Simulation summary

Mg-doped InP (F-43m, 6.1×10²⁰ cm⁻³, 3.12% of In sites substituted), periodic array of neutral dopants, at the undoped r2SCAN+rVV10 lattice, no spin-orbit coupling | LAK on r²SCAN geometries (remark: not checked against measurements) | shift of the valence band edge on doping (aligned at the host's cores): 0.036 eV | spectral weight kept by the valence band edge: 99 % | share of the valence band edge on Mg: 0.3 % | shift of the conduction band edge on doping (aligned at the host's cores): 0.078 eV | spectral weight kept by the conduction band edge: 98 % | share of the conduction band edge on Mg: 0.2 %
non-crystalline In–Ga–Zn oxide with [In]:[Ga]:[Zn] = 2:2:1, O atom (neighbours Ga at 1.80 Å (which has 4 O), Zn at 2.06 Å (5 O), In at 2.09 Å (6 O)), defect-free, quenched sample 4 | r²SCAN ΔSCF (remark: not checked against measurements; a learned potential made the glass) | core-level O 1s binding-energy shift (relative to its element's mean in the defect-free film): -0.71 eV
second transition state in the aqueous cleavage of the Si-Si bond of SiH2(OH)-SiH3 (a cluster model of silicon) by water, 3 further explicit waters, in pure water, direct path with no adduct; at this point: 2 H transfers | B3LYP-D4/C-PCM | Si-Si distance (bond to the leaving group): 4.149 Å | magnitude of the imaginary frequency: 362 cm-1
β-Si3N4(0001) with 6.0 NH2 and 6.0 NH per nm², surface N atom (bonded to H and Si, and to Ti of the adsorbate; accepting an H bond from N, donating an H bond to N; level with the adsorbate-free surface's top heavy atom) beside the adsorbed product of the step N-Ti(NMe2)3* + NH3 → N-Ti(NH2)(NMe2)2* + HNMe2 (earlier: Ti(NMe2)4 binds at N-H and loses NMe2 as HNMe2), coverage 0.67 per nm² | PBEsol ΔSCF on r²SCAN+rVV10 geometries (remark: its lab check passed, but had no case like this; the product may have lower forms) | core-level N 1s binding energy (from the vacuum level of the adsorbate-free surface, calibrated to one measured line): 400.55 eV | core-level N 1s binding-energy shift (relative to the substrate's own line): 0.00 eV